crystal  case  method  total magnetic moment per cell [Bohr magnetons]  maximum local spin moment [Bohr magnetons]
CuAu-ordered copper indium sulfide  titanium substituting for indium (Ti<sub>In</sub>), 1 in 8  GAM  1.002  0.873